HfI4 adsorbed on a full inhibitor layer of (dimethylamino)trimethylsilane (bound by SiMe3(NMe2) + H* → SiC3H9* + C2H7N; 2.8 per nm²) on a-SiO2 with an OH site density of 4.1 sites/nm² (surface cell area 1.45 nm²) was studied in HSE06-D3(BJ)//r2SCAN+rVV10 (remark: not checked against measurements; one patch of a glass that a learned potential made; the slab has a lower form), where its molecular adsorption energy (negative if bound) equals -0.67 eV. gaseous GaCl2(OSiH3)⁻ (doublet, anion of: dichloro(siloxo)gallium) was studied in ωB97X-D3(BJ), where its Hirshfeld charge on the Ga atom equals 0.23 e, its least positive Hirshfeld charge on one Cl atom equals -0.38 e, its most positive Hirshfeld charge on one Cl atom equals -0.36 e, its Hirshfeld charge on the siloxo ligand equals -0.49 e, its Hirshfeld spin population on the Ga atom equals 0.71 and its lowest Hirshfeld spin population on one Cl atom equals 0.10. A surface Al atom (bonded to 6 Ru and 3 Al, and to Ta of the adsorbate; 0.1 Å below the adsorbate-free surface's top heavy atom) beside reacted Ta(NMe2)5 (split into C8H24N4Ta (on Al and Ru), C2H5N (on Al and Ru) and H (on Ru)) on bare RuAl (110) substrate (at a coverage of 1.00/nm²) was studied in RPBE ΔSCF on r2SCAN+rVV10 geometries (remark: its lab check passed, but had no case like this; its calibration, in a metal, may not carry over; other products may be lower), where its core-level Al 2p3/2 binding energy (from the Fermi level, calibrated to one measured line) equals 71.82 eV. a supported Sn_4 cluster on bare AlN(10-10) (no reaction with the surface) was studied in r2SCAN+rVV10 (remark: this method missed its lab check), where its energy of the heaped or upright form less the flat-lying form equals 1.00 eV.